DFT results

## ordered Al0.75In0.25P0.25As0.25Sb0.5 [Cm, monoclinic]
PBEsol results
aggregate compressional wave velocity V_P: 4.805 km s⁻¹
v_t (polycrystal): 2.655 km s⁻¹
elastic Debye temperature θ_D: 295.8 K

## EuLaPo2 [P4/mmm, tetragonal]
HSEsol results
elastic stiffness constant C13: 9.22 GPa
elastic stiffness constant C33: 118.2 GPa
elastic stiffness constant C44: 13.35 GPa
largest local magnetic moment (spin contribution): 6.988 Bohr magnetons
Voigt-Reuss-Hill Poisson ratio ν_VRH: 0.276
aggregate compressional wave velocity V_P: 3.082 km s⁻¹